Calculated properties

Formula & Space group & Method & Plasma frequency ωp [eV] & Root-mean-square Fermi velocity [×10⁵ m/s] & Product of resistivity and mean free path [×10⁻¹⁶ Ω m²] & Minimum plasma frequency [eV] & Maximum plasma frequency [eV] & Product of bulk resistivity and mean free path (ρ0λ) along the optimal axis [×10⁻¹⁶ Ω m²] \\
\hline
LaO₆RuSc & P312, #149 & r2SCAN meta-GGA & 0.97 & 1.10 & 62.2 & 0.73 & 1.33 & 34.1 \\